Computed values

Calculations on La₇Y in Fm3̄m, #225 with r2SCAN meta-GGA yield an interband ε2 (3 eV) of 7.9 and an interband ε2 (5 eV) of 2.8.